amorphous-phase InGaZnO4, O atom (bonded to 3 In; 3.29 Å from the defect) at an O vacancy (charge 0; the missing O was bonded to 1 In and 3 Ga; nearest metals Ga at 1.8 Å, Ga at 2.3 Å, Ga at 2.3 Å, In at 2.4 Å and Ga at 3.6 Å) | HSE06 on r²SCAN geometries (remark: such values missed their lab check; a learned potential made the glass; it may ionize in a larger cell) | quadrupole coupling C_Q of ¹⁷O: 4.48 MHz